DFT results

With r²SCAN+rVV10, we obtain for a Ta atom (in Cl3Ta; bonded to 3 Cl, and to 3 O of the surface) of the adsorbed product of the step O-H* + O-TaCl4* → (O)2TaCl3* + HCl (earlier: TaCl5 binds at O-H and loses Cl as HCl) on a-Ta2O5 with OH coverage of 4.7 nm⁻² (coverage 0.79 per nm²) (remark: one small patch, and a learned potential made the glass; the surface is metastable, as it has a lower form; the product may have lower forms) a smallest bonded Ta–Cl distance of 2.30 Å, a longest Ta-Cl bond distance of 2.43 Å, a shortest Ta(adsorbate)–O(surface) bond length of 1.92 Å, a longest Ta–O bond length to the surface of 2.15 Å and a vertical distance above the highest heavy atom of the adsorbate-free surface of 0.1 Å.